Task: estimate the HSE06 on r²SCAN geometries result for an O atom (bonded to 1 In, 1 Ga and 1 Zn at 1.84 to 2.08 Å) in InGaZnO4 (amorphous, quench rate = 270 K/ps) (quenched structure 6, no defects) (remark: such values missed their lab check; a learned potential made the glass).
Answer: electric quadrupole coupling constant C_Q of the O-17 nucleus 4.49 MHz

Q: What does LDA give for anatase-phase TiO2 in which 2 Ga and 2 Ta replace Ti atoms in a cell of 8 formula units (most stable configuration found, cell and ions fully relaxed, C2/m symmetry, ideal anatase axes (a ≤ b)) (remark: not checked against measurements)?
A: The lattice constant a is 3.741 Å, the b-axis length is 3.768 Å, the c is 9.764 Å, the Vf.u. is 34.40 Å³ and the largest departure of a unit-cell angle from 90° is 0.2 °.

Task: estimate the PW6B95-D3(BJ)//ωB97X-D3(BJ) result for gas-phase ligand exchange between MoF5 and Si2H6 to form MoHF4 and SiH3SiH2F (remark: not checked against measurements).
Answer: enthalpy of reaction at 298 K -27.4 kJ mol⁻¹

Q: What does r²SCAN+rVV10 give for the reaction N-H* + SiCl4 → N-SiCl3* + HCl (first ligand exchange) on α-cristobalite SiO2(101) functionalized with 4.9 NH2 groups per square nanometer (in-plane supercell area of 1.63 nm²) (remark: this method missed its lab check on barriers; the surface is metastable, as it has a lower form)?
A: The forward barrier from the adsorbed state is 0.28 eV, the energy of the transition state with respect to the infinitely separated reactants is -0.14 eV, the reverse activation barrier Ea,r with respect to the adsorbed products is 0.18 eV and the largest energy rise from any state to any later state along the reaction coordinate, including product desorption is 0.33 eV.

Task: estimate the RPBE result for Ni_Co at the Σ11 (113)[1-10] symmetric tilt grain boundary in CaF2-type CoSi2 (area per solute atom of 0.94 nm²) (remark: not checked against measurements; the fracture surfaces are metastable).
Answer: change in Griffith work of interfacial separation per solute atom (Rice-Wang, negative if embrittling), solute at the energetically preferred site on either fracture surface -0.40 eV

Task: estimate the transition-state theory on HSE06-D3(BJ)//r²SCAN+rVV10 result for MoCl5 adsorbed on a full inhibitor layer of ethanol (bound by EtOH + OH* → C2H5O* + H2O; 5.4 per nm²), less one molecule per cell, on amorphous Al2O3 with 7.2 OH per nm² (1.11 nm² cell, gas at 10 Pa) (remark: not checked against measurements; one patch of a glass that a learned potential made; the slab has a lower form; with estimated vibrations).
Answer: log10 of the equilibrium site occupancy (fraction of sites) by the intact molecule at 400 °C, neglecting reactions -8.9

Q: What does transition-state theory on optB88-vdW//r²SCAN+rVV10 give for the reaction Hf(NO3)4 → Hf(NO3)3* + NO3* on hydroxylated monoclinic ZrO2(-111), with 4.5 bridging OH per nm² (1.33 nm² cell, gas at 10 Pa) (remark: r2SCAN+rVV10 missed its lab check on sticking probabilities; a higher saddle may lie on the way; includes a rearrangement of the surface; the adsorbed molecule has a nearly broken bond; the product can fall back, so it assumes a further step that takes 1 s)?
A: The log10 of the net turnover frequency in s⁻¹ at 150 °C, neglecting competing reactions is -2.5, the log10 of the net turnover frequency in s⁻¹ at 250 °C, neglecting competing reactions is -1.9, the log10 of the net turnover frequency in s⁻¹ at 350 °C, neglecting competing reactions is -1.5 and the log10 of the net turnover frequency in s⁻¹ at 450 °C, neglecting competing reactions is -1.2.

Q: What does r²SCAN+rVV10 give for the reaction SiMe3(NMe2) → C5H14NSi* + H* (by C-H scission; SiMe3(NMe2) = (dimethylamino)trimethylsilane) on pristine Pt(111) (A = 1.07 nm² per cell) (remark: this method missed its lab check on barriers; its electronic state is in doubt)?
A: The activation energy Ea referenced to the adsorbed state is 0.53 eV and the apparent activation energy relative to the separated reactants is -1.02 eV.

Q: What does HSE06 give for an O vacancy with 2 La substituting for 2 neighboring Hf near the a-HfO2/a-InGaZn4O7 interface (distance from interface 1 into the amorphous HfO2: 0.2 Å) (remark: one site in one model; this method missed its lab check)?
A: The (+2/0) charge transition level above the a-InGaZn4O7 VBM is 1.69 eV.

Q: What does harmonic transition-state theory on rev-vdW-DF2 give for the reaction cyclo[CH(O)CHCHCHCHCH]* → C6H6* + O* on Ir(211) (remark: this method missed its lab check on barriers)?
A: The log10 k_fwd (s⁻¹) at 200 °C is 3.2, the log10 k_fwd (s⁻¹) at 300 °C is 4.9, the log10 k_fwd (s⁻¹) at 400 °C is 6.1 and the log10 of the reverse rate constant in s⁻¹ at 300 °C, per site at unit coverages is -5.5.

Task: estimate the HSE06-D3(BJ)//r²SCAN+rVV10 result for a neutral As atom on P's site in H-covered GaP(001)-2×2 (one H on each dimer, 1.18 nm² cell) (remark: r2SCAN+rVV10 missed its lab check).
Answer: segregation energy from the ninth atomic layer to the top atomic layer (a covered site) (negative if favourable) 0.14 eV, segregation energy from the ninth atomic layer to the top atomic layer (a threefold site next to one anion) (negative if favourable) -0.25 eV, segregation energy from the ninth atomic layer to the third atomic layer (negative if favourable) -0.17 eV, segregation energy from the ninth atomic layer to the fifth atomic layer (negative if favourable) -0.01 eV and segregation energy from the ninth atomic layer to the seventh atomic layer (negative if favourable) -0.04 eV

Task: estimate the HSE06 result for an O vacancy with added 2 F near the interface of amorphous SiO2 on amorphous InGaZnO4 (3.1 Å into the amorphous InGaZnO4 from interface 2) (remark: one site in one model; a lower structure may be missing; not checked against measurements).
Answer: defect passivation energy, F2 molecule reference, mid-gap Fermi level of amorphous InGaZnO4 (negative = energy released) -5.40 eV and passivation energy from 2 HF with H2 as by-product, negative when exothermic, Fermi level mid-gap in amorphous InGaZnO4 0.41 eV

Task: estimate the r²SCAN+rVV10//rev-vdW-DF2 result for scission of a ring bond in cyclo[C(CHC)CHCHCHCH]*, yielding CHCHCHC(CH)CHC*, on Ru(0001) (remark: not checked against measurements).
Answer: reaction energy E_rxn, non-interacting separate adsorbates 0.22 eV

Q: What does ωB97M-V/C-PCM//B3LYP-D4 give for the reaction CH3C(O)OOH + Ge(OH)(GeH3)3 → CH3COOH + Ge(OH)(GeH3)2(OGeH3) in aqueous solution (solutes in molecular (undissociated) form, 1 M in pure water, implicit solvation only) (remark: checked against only a few measurements)?
A: The ΔrG(25 °C) is -359.8 kJ mol⁻¹.

Q: What does scalar-relativistic LDA give for a two-atom system of uncharged Nb and Ir in free space (collision: head-on, energy: CM frame, electronic state: lowest found) (remark: not checked against measurements; lacks spin-orbit coupling, which matters here)?
A: The apsis of the collision at 1 eV is 1.614 Å, the apsis of the collision at 3 eV is 1.581 Å, the apsis of the collision at 10 eV is 1.499 Å, the apsis of the collision at 30 eV is 1.363 Å and the apsis of the collision at 100 eV is 1.156 Å.

Task: estimate the r²SCAN molecular dynamics result for a recoiling N atom in Si3N4 (β-Si3N4 structure, off the threefold axes, bonded to 3 Si, 182-atom cell at 0 K, kicked about 3° off [11-20], 60° from pointing at a bonded neighbour, on a line that passes 1.4 Å from the N atom 2.5 Å ahead, one trajectory after a recoil of 24.8 eV).
Answer: excess potential energy over the defect-free crystal at t = 2.43 fs 2.34 eV, excess potential energy over the defect-free crystal at t = 3.66 fs 4.21 eV, excess potential energy over the defect-free crystal at t = 5.58 fs 6.67 eV, excess potential energy over the defect-free crystal at t = 7.63 fs 8.79 eV, excess potential energy over the defect-free crystal at t = 11.4 fs 13.10 eV and excess potential energy over the defect-free crystal at t = 17.85 fs 14.24 eV